Calculated properties

Compound  Symmetry  Case  Functional  Remark  Result  observed
β-trisilicon tetranitride (0001) surface  -  slab thickness = 5.8 Å  RPBE  doubtful: it includes the strain energy of another functional's geometry  E_surf 2.54 J/m²  Si3N4 (phase not stated): mean surface energy = 1.8 J/m² (clean powder)
ordered Hf₀.₅Zr₀.₅N  No. 141  -  PET-OMAD-S (machine-learned potential)  -  G_VRH 145.7 GPa; modulus of elasticity (Hill average) 367.1 GPa; elastic stiffness c11 560.4 GPa; elastic stiffness c12 101.7 GPa; elastic stiffness c13 102.0 GPa; elastic stiffness c33 561.6 GPa  -